Computed values

[PBEsol] ordered LiTaSe0.5S1.5 [P3m1, trigonal], +1.5% uniaxial strain along [1-100]: strain-induced change in total energy = 1.997 meV per atom, uniaxial tensile stress (negative in compression) = 2.679 GPa
[PBEsol] β-cristobalite-type germanium dioxide [I-42d, tetragonal], +2.4% uniaxial strain along [001], other dimensions held: strain-induced change in total energy = 1.261 meV per atom, uniaxial tensile stress (negative in compression) = 1.196 GPa
[PBEsol] GaAlBAs3 [P3m1, trigonal], -3% biaxial strain in the (0001) plane: strain-induced change in total energy = 20.45 meV per atom, mean in-plane stress σ_∥ (positive = tensile) = -5.814 GPa
[r2SCAN+D4] ordered Mg0.5Hg0.5Se0.75Te0.25 [P3m1, trigonal], -1% biaxial strain in the (0001) plane: strain-induced change in total energy = 1.498 meV per atom, mean in-plane stress σ_∥ (positive = tensile) = -0.810 GPa